Calculated properties

Q: What does vdW-DF-C09 give for tetragonal Mg3AuPt2 in P4/mmm, #123 (at 3 GPa)?
A: The electronic DOS in a window of about ±0.2 eV centered on the Fermi energy is 0.260 states/eV per atom.

Task: estimate the r2SCAN result for tetragonal SbSO in I4/mmm, #139 (-2% uniaxial strain along [110]).
Answer: average lateral strain 0.459 %